Computed values

| Crystal | Symmetry | System | Functional | Remark | Result |
|---|---|---|---|---|---|
| glassy As2Se3 | - | reaction Se-Se + HCl → Se-Cl + H-Se of one molecule with one Se-Se bond, at one 2.36 Å bond picked for a low transition state, with the attacked Se bonded to 1 Se and 1 As, and the leaving Se to 1 Se and 1 As at an angle of 99° to the bond | r²SCAN on r²SCAN+rVV10 geometries | barely checked against measurements; a learned potential made the glass; other bonds change too; probably about 0.2 eV too low, to judge by coupled cluster on molecules; the highest of 2 saddles; a higher saddle may lie on the way | E(TS) − E(free molecule) − E(empty glass) 1.26 eV; barrier height from the molecule's lowest-energy configuration adjacent to the bond 0.76 eV |
| cubic O3Y2 | Ia-3, No. 206 | Hf(Y)-O(i) complex, charge 0, spin 1/2, on the Y site with 6 O at a mean 2.28 Å, about C1 symmetry, nucleus: O with 1 O at 2.16 Å, 1 Hf at 2.18 Å and 3 Y at 2.27 to 2.49 Å, 2.16 Å from the atom with the most spin | r²SCAN on HSE06 geometries | this charge is never the stable one; in a test radical the isotropic part was over 25% off the all-electron value | a_iso(¹⁷O) -83.0 MHz; anisotropic ¹⁷O hyperfine coupling constant b (A∥ = a + 2b) -55.7 MHz |
| fluorinated wurtzite ZnO(10-10), with 11.9 F per nm² | - | Cl atom (in Cl3Ti; bonded to Ti, and to 2 Zn of the surface) of reacted TiCl4 (split into Cl3Ti (on F, O and Zn) and Cl (on Zn)), coverage 0.75 per nm² | r²SCAN ΔSCF on r²SCAN+rVV10 geometries | its lab check passed, but had no case like this; the surface is metastable, as it has a lower form; other products may be lower | Cl 2p3/2 core ionization energy (relative to the vacuum level of the surface with no adsorbate, calibrated using one experimental peak) 206.01 eV |
| non-crystalline Ga2O3 | - | O atom (bonded to 3 Ga at 1.80 to 2.13 Å), defect-free, quenched sample 8 | LAK on r²SCAN geometries | such values missed their lab check; a learned potential made the glass; the sign means little, as η is near 1 | ¹⁷O quadrupole coupling constant (C_Q) 4.78 MHz |
| Si(110) covered with hydrogen except at the reacting site | - | band of the antisymmetric C-H stretch of CH3 bonded to Si (2 modes per cell) at the reacting site before the step SiH2CH3* → SiH* + CH4(g) (at two bonded surface atoms (Si-SiH2CH3 and Si-H)), 1.3 nm² cell | r²SCAN+rVV10 | not checked against measurements | IR intensity per cell from the dynamic dipole normal to the surface 1.4 km/mol |
| β-Si3N4(0001) surface with 6.0 NH2/nm² and 6.0 NH/nm² | - | reaction N-SiH2(NEt2)* + NH2 → N-SiH2(NH2)* + NEt2 (ligand's substitution by a radical; following N-H* + SiH2(NEt2)2 → N-SiH2(NEt2)* + HNEt2; the grafted Si is bonded to one NH of the surface), 1.50 nm² cell | r²SCAN+rVV10 | not checked against measurements; the surface has already gained unpaired spins | binding energy before reaction (negative if bound) -0.56 eV |
| reaction Ru(dmbd)(CO)3* → Ru(dmbd)(CO)2* + CO* on Ru(10-15) | - | dmbd: 2,3-dimethylbutadiene | r²SCAN+rVV10//rev-vdW-DF2 | this method puts whole depositions too far uphill; a bond is so stretched that an adsorbate may be little more than its pieces | reaction energy relative to isolated adsorbed species, without coadsorbate interactions -1.21 eV |
| Ge(110):H (1 H per top Ge) | - | etch step (*Ge)(*GeH)2GeF + HCl(g) → (*GeH)2GeClF + *GeH (HCl breaking the Ge-Ge back bond), 1.36 nm² cell | HSE06-D3(BJ)//r²SCAN+rVV10 | r2SCAN+rVV10 missed its lab check on barriers | activation energy Ea with respect to the adsorbed reactant state 1.89 eV; ΔE‡ measured from the separated reactants 1.55 eV; back-reaction barrier 1.74 eV |
| α-cristobalite SiO2 cut along the (101) plane and hydroxylated to 4.9 Q³ Si–OH groups per nm² | - | etch step (*O)3SiF + H2O(g) → (*O)2SiF(OH) + *OH (H2O breaking the Si-O back bond; biaxially strained by +4%), 1.76 nm² cell | transition-state theory on RPBE//r²SCAN+rVV10 | r2SCAN+rVV10 missed its lab check on barriers; a higher saddle may lie on the way; the reference surface relaxed to a lower form | log10 of the forward rate per vacant site (s⁻¹) from the gas at a reactant partial pressure of 1 Torr and 25 °C -21.6; log10 of the forward rate per vacant site (s⁻¹) from the gas at a reactant partial pressure of 1 Torr and 250 °C -11.5; log10 of the forward rate per vacant site (s⁻¹) from the gas at a reactant partial pressure of 1 Torr and 600 °C -5.9; log10 of the rate constant in s⁻¹ for reaction from the adsorbed state at 25 °C -16.6; log10 of the rate constant in s⁻¹ for reaction from the adsorbed state at 250 °C -4.1; log10 of the rate constant in s⁻¹ for reaction from the adsorbed state at 600 °C 2.5 |
| Mg3CdTe4 | P-43m | Pt on Mg's site, an ordered alloy | hybrid DFT (HSE06) | - | r_min(Pt–Te), charge state q = +1 2.59 Å; Pt off-site displacement, q = +1 0.25 Å |
| CTa | Fm-3m, No. 225 | free-standing (100) nanofilm (thickness 2.23 nm), 10 atomic layers | PBEsol on rescaled r²SCAN geometries | this method missed its lab check on elements' work functions | Φ 3.79 eV |
| MgSe8Zn7 | F-43m, No. 216 | Ta(i) defect, an ordered alloy | r²SCAN with HSE06 band edges | a lower state may be missing; a charge may not be stable; a further charge may be stable | highest thermodynamically stable charge state 5 e |
| amorphous Ga-Zn oxide (Ga:Zn = 2:1) | - | Zn atom (neighbours O at 2.01, 2.01, 2.01 and 2.01 Å; nearest metal Zn at 2.72 Å; 6.38 Å from the defect) at an O vacancy holding one H (charge 0; as H on metal; the missing O was bonded to 2 Ga and 1 Zn; nearest metals Ga at 1.8 Å, Ga at 1.9 Å, Zn at 3.3 Å, Ga at 3.3 Å and Ga at 3.3 Å) | DFT (r2SCAN) | not checked against measurements; a learned potential made the glass; the structure isn't a minimum in HSE06; it may ionize in a larger cell; the isotropic part lacks core polarization; this form is never the stable one in HSE06 | ⁶⁷Zn isotropic hf coupling 26.8 MHz; principal ⁶⁷Zn HFCC (smallest in magnitude) 26.3 MHz; principal ⁶⁷Zn hyperfine coupling constant of intermediate magnitude 26.5 MHz; largest-magnitude principal value of the ⁶⁷Zn hyperfine tensor 27.7 MHz |
| 4H-CSi | P6_3mc, No. 186 | Sc(Si)-F(i) complex, in its lowest form at each charge | DFT (r2SCAN) | not checked against measurements | ΔV_rel (q = -2, EF = EV) 18.0 Å³; Ω_rel for q = -2 with EF at the conduction-band minimum 17.3 Å³; linear strain dependence of the formation energy under in-plane biaxial tension on (001), defect charge -2, Fermi level pinned at the valence band edge -477 meV/%; strain sensitivity of the defect formation energy under [100] uniaxial tensile stress, signed minimum over orientations (q = -2, Fermi level at VBM) -236 meV/%; upper limit over orientations of the formation energy vs. tensile strain slope, uniaxial stress along [100], charge -2, Fermi energy at the valence band edge -168 meV/% |
| polar orthorhombic (Pca21) Hf0.5Zr0.5O2 with Sc on 3.12% of the cation sites and H on 1.56% of the anion sites | - | stress-free, one quasi-random Zr16Hf15ScO63H cell, single domain, axis 1 the long one and 3 along the polarization as counted from fluorite | DFT (LDA) | not checked against measurements | e33 -1.54 C/m2; e31 -1.16 C/m2; e32 -1.49 C/m2; e15 -0.17 C/m2; e24 0.71 C/m2 |
| gas-phase ion-pair formation e⁻ + La(NH2)(OEt)2 → La(NH2)(OEt)⁺ + OEt⁻ + e⁻ | - | - | CCSD(T)//ωB97X-D3(BJ) | not checked against measurements | 0 K thermochemical limit for the reaction 7.85 eV |
| BN | F-43m | Br on N's site | DD-RSH-CAM | a charge may not be stable | lowest stable charge state -2 e |
| amorphous Si2N2O | - | reaction Si-N + H2S → Si-SH + H-N of one molecule with one Si-N bond, at one 1.75 Å bond picked as typical, with the attacked Si bonded to 1 O and 3 N, and the leaving N to 3 Si at angles of 87° and 134° to the bond, with the molecule beside it, before it reacts | r²SCAN+rVV10 | a learned potential made the glass | Bader atomic charge Q of the attacked silicon centre 3.13 e; net Bader charge on the departing N -2.26 e; QTAIM charge of the molecule's S atom 0.00 e; net atomic charge of the transferred H from Bader analysis 0.02 e |
| amorphous InGaZnO_x (In/Ga/Zn molar ratio 2/3/1) | - | Ga atom (neighbours O at 1.81, 1.85 and 1.85 Å; nearest metal In at 2.97 Å; 1.63 Å from the defect) at an O vacancy with one H 2.3 Å away (charge 0; as H on metal; the missing O was bonded to 2 In and 1 Ga; the metals nearest to the vacant site are Ga at 1.6 Å, In at 1.9 Å, In at 3.3 Å, In at 3.4 Å and Ga at 3.6 Å) | DFT (r2SCAN) | a learned potential made the glass; this form is never the stable one in HSE06 | s-orbital spin population in the atom's PAW sphere 0.050 electrons; p-electron spin moment of the atom within its PAW sphere 0.077 electrons; spin-up minus spin-down d occupation in the atom's PAW sphere 0.017 electrons |
| second transition state in the aqueous cleavage of the Si-C bond of Si(OH)2F-CH3 (a cluster model of a low-k organosilicate) by two HF | - | 3 further explicit waters, etchant at 1 mol/L, its parts already together, associative path; at this point: Si-F forms and 2 H transfers | B3LYP-D4/C-PCM | - | Si–C distance to the leaving group 1.852 Å; magnitude of the imaginary vibrational frequency 168 cm^-1; silicon–fluorine separation along the forming bond 2.444 Å; angle between the forming bond and the leaving-group bond 168 degrees |
| TS2 of the aqueous Ge(SiH3)3-OH + HF + H3O⁺ reaction (Ge–O cleavage, cluster model of SiGe) | - | 3 further explicit waters, etchant at 1 mol/L, its parts already together, associative path; at this point: H transfer | ωB97M-V/SMD//B3LYP-D4 | - | Ge-O Wiberg bond order (bond to the leaving group) 0.17; partial charge on the central Ge from IAO population analysis 0.32 e; IAO charge on the leaving O -0.75 e |
| W adatom on the mixed Si–W termination of C11b WSi2(110) | - | ideal cut | DFT (r2SCAN) | not checked against measurements; its lowest form is W on Si's site plus Si adatom; uses lower magnetic states in which it wasn't relaxed; this ideal face wouldn't be stable in equilibrium | Vineyard attempt frequency along [-110] 2.7 THz; size of the imaginary frequency along the reaction coordinate at the transition state, migration along [-110] 1.0 THz |
| tetragonal SrTiO3 | I4/mcm | Mo on Ti's site, charge -1, spin 3/2, about C4h symmetry, nucleus: Ti with 6 O at 1.88 to 1.99 Å, 3.9 Å from the atom with the most spin, mean of 6 alike | r²SCAN on HSE06 geometries | hardly checked against measurements for such a metal; some of the distortion may be the host's own; the orbital term is left out, and may be large; in a test radical the isotropic part was over 25% off the all-electron value | ⁴⁷Ti anisotropic hyperfine coupling b (A∥ = a + 2b) -0.28 MHz |
| aqueous cleavage of the Si-O bond of the silicon oxynitride cluster model Si(NH2)(OH)2-OSiH3 by HF with H3PO4 | - | 3 further explicit waters, etchant at 1 mol/L, its parts already together, associative path | r²SCAN-D4/SMD//B3LYP-D4 | this method missed its lab check; probably overstates the barrier, as another protonated group would leave first | activation free energy at 25 °C (largest rise from the reactants or any earlier minimum, on or off the pathway) 54.6 kJ/mol; log₁₀(k_TST/s⁻¹) per bond (25 °C, [preassociated etchant] = 1 M) 3.2 |